DFT results

compound & space group & system & method & remark & result \\
\hline
Y8Ni4AlGa3 & No. 139 & - & PBEsol+DMFT & - & largest persistent d-electron local moment in the paramagnet 0.111 Bohr magnetons; maximum short-time (τ = 0) d-shell moment 1.030 Bohr magnetons; quasiparticle mass enhancement 1.150 \\
Ti6C3O2 & C2/m & - & PBEsol+DMFT & - & largest persistent d-electron local moment in the paramagnet 0.068 Bohr magnetons; maximum short-time (τ = 0) d-shell moment 1.535 Bohr magnetons; quasiparticle mass enhancement 1.160 \\
WCr & No. 74 & (0 0 1) face, 17.0 Å film & PBEsol+DMFT & - & largest persistent d-electron local moment in the paramagnet 0.363 Bohr magnetons; maximum short-time (τ = 0) d-shell moment 2.018 Bohr magnetons; quasiparticle mass enhancement 1.200 \\
Mn3SnN & No. 63 & - & PBEsol+DMFT & - & largest persistent d-electron local moment in the paramagnet 2.724 Bohr magnetons; maximum short-time (τ = 0) d-shell moment 3.099 Bohr magnetons \\
CaCr2Se4 & P2/m & S substituting for Se (4-fold site), 1 in 16 & PBEsol+DMFT & - & largest persistent d-electron local moment in the paramagnet 3.299 Bohr magnetons; maximum short-time (τ = 0) d-shell moment 3.499 Bohr magnetons \\
In2S3 & No. 167 & Pd_In, 25% Pd & PBEsol+DMFT & - & largest persistent d-electron local moment in the paramagnet 0.128 Bohr magnetons; maximum short-time (τ = 0) d-shell moment 0.929 Bohr magnetons \\
ScMnRh2 & No. 225 & (1 1 0) face, 4.4 Å film & PBEsol+DMFT & - & largest persistent d-electron local moment in the paramagnet 3.822 Bohr magnetons; maximum short-time (τ = 0) d-shell moment 3.943 Bohr magnetons \\
Cs4KLiFe2F12 & No. 166 & Pb_Fe, 1 in 4 & PBEsol+DMFT & - & largest persistent d-electron local moment in the paramagnet 4.806 Bohr magnetons; maximum short-time (τ = 0) d-shell moment 4.824 Bohr magnetons \\
MnCo4Pd & No. 10 & - & PBEsol+DMFT & - & largest persistent d-electron local moment in the paramagnet 3.406 Bohr magnetons; maximum short-time (τ = 0) d-shell moment 3.595 Bohr magnetons \\
MnZnF4 & No. 30 & - & PBEsol+DMFT & not the ground state & largest persistent d-electron local moment in the paramagnet 4.922 Bohr magnetons; maximum short-time (τ = 0) d-shell moment 4.929 Bohr magnetons \\
YMn2Si & R3m & (11-20) surface, 5.8 Å film & PBEsol+DMFT & - & largest persistent d-electron local moment in the paramagnet 2.421 Bohr magnetons; maximum short-time (τ = 0) d-shell moment 2.920 Bohr magnetons \\
VPd5As & No. 123 & Zn_Pd (11-fold site), 1 in 20 & PBEsol+DMFT & - & largest persistent d-electron local moment in the paramagnet 2.569 Bohr magnetons; maximum short-time (τ = 0) d-shell moment 2.909 Bohr magnetons \\
TaMoS4 & No. 51 & two-dimensional (2D) nanosheet, 2 layers & PBEsol+DMFT & - & largest persistent d-electron local moment in the paramagnet 0.146 Bohr magnetons; maximum short-time (τ = 0) d-shell moment 1.747 Bohr magnetons; quasiparticle mass enhancement 1.066 \\
Co5Ag2Cu & No. 156 & Cd_Ag (next to 6 Ag and 6 Co), 25% Cd & PBEsol+DMFT & - & largest persistent d-electron local moment in the paramagnet 1.397 Bohr magnetons; maximum short-time (τ = 0) d-shell moment 1.791 Bohr magnetons \\
Ti2CN & No. 156 & - & PBEsol+DMFT & - & largest persistent d-electron local moment in the paramagnet 0.092 Bohr magnetons; maximum short-time (τ = 0) d-shell moment 1.503 Bohr magnetons \\
WMnFeAl & No. 216 & Va_Al×, 32-atom cell & PBEsol+DMFT & - & largest persistent d-electron local moment in the paramagnet 0.435 Bohr magnetons; maximum short-time (τ = 0) d-shell moment 1.901 Bohr magnetons \\